{"compound": "Cr2MnSb3", "space_group": "P63/mcm", "method": "r2SCAN", "ΔEf [eV atom⁻¹]": -0.16}
{"compound": "K2CdSiS4", "space_group": "C2", "method": "HSEsol", "magnetic moment [μB per atom]": 0.00}
{"compound": "CeBeSi", "space_group": "P63/mmc", "method": "PBE", "maximum local magnetic moment [μB]": 0.43, "magnetic polarization J [T]": 0.00, "magnitude of the spin polarization at the Fermi level [%]": 0.0, "energy of the lowest non-ferromagnetic order relative to the ferromagnetic state [meV per magnetic atom]": -6}
{"compound": "U₃P₃S", "space_group": "Cc", "method": "r2SCAN", "theoretical density [g/cc]": 9.56, "energy above the lowest-energy combination of other phases [meV atom⁻¹]": 12, "cohesive energy Ec [eV atom⁻¹]": 5.61, "DOS at EF [per eV per atom]": 0.36}
{"compound": "orthorhombic LaFeO3", "space_group": "Pnma", "method": "HSE06", "theoretical Eg [eV]": 3.64}
{"compound": "ThSnOS2", "space_group": "P4/nmm", "method": "r2SCAN+rVV10", "ΔEf [eV atom⁻¹]": -2.21}
{"compound": "Na₂LaGdTe₄ (sodium lanthanum gadolinium telluride)", "space_group": "R3̄m", "method": "r2SCAN+rVV10", "ΔEf [eV atom⁻¹]": -1.59}
{"compound": "LiZn4Sb3", "space_group": "R-3m", "method": "PBE", "magnetic moment [μB per atom]": 0.00}